[RPBE] Mo self-diffusion along the Σ7 (321)[-111] symmetric tilt grain boundary in bcc Mo (remark: the same calculation in r2SCAN missed its lab check): Arrhenius activation energy for diffusion along [-111], including any point-defect formation term = 2.11 eV, Arrhenius activation energy for diffusion along [1-45], including any point-defect formation term = 2.96 eV, activation energy difference relative to bulk diffusion, along the easiest direction = -1.84 eV